[LDA] Li4SrAs2 in R-3m: theoretical band gap = 0.79 eV